First-principles data

Compound  Space group  System  Functional  Remark  Result
GeSeTe  P3m1, No. 156  ultrathin sheet, number of layers: 3  rev-vdW-DF2  -  DOS within ~0.2 eV of E_F 0.718 states/eV per atom
CsCdAs  P4/nmm  (100) surface, 6.9 Å film  HSE  -  mean nearest-neighbour distance 3.017 Å; slab thickness between the outermost nuclei 5.252 Å; smallest interatomic separation 2.623 Å
Sr5Al6 intermetallic  P-6m2, No. 187  Hf on the Sr site (14-fold site), sublattice concentration 1/20  r²SCAN  -  substitutional energy 0.78 eV
MgSnGe2O6  C2/c, No. 15  (001) facet, 10.7 Å slab  HISS  -  computed minimum direct energy gap 4.398 eV
HfNiCuIn intermetallic  P-3m1, No. 164  Ta on the Hf site, sublattice concentration 1/8  r2SCAN+SOC  -  DOS within ~0.4 eV of E_F 0.473 states/eV per atom
Sr2CaAg3  P-3m1  (11-20) surface, 8.0 Å film  SOGGA  doubtful: it includes the strain energy of another functional's geometry  surface energy 0.61 J m⁻²
SnGe11  R3  Sb substituting for Sn, 1 in 4  HSE  -  DOS within ~0.4 eV of E_F 0.152 states/eV per atom
Cu3NiTe4 (copper nickel telluride)  P-43m, No. 215  Bi on the Te site, sublattice concentration 1/16  mBEEF  -  DOS within ~0.4 eV of E_F 0.696 states/eV per atom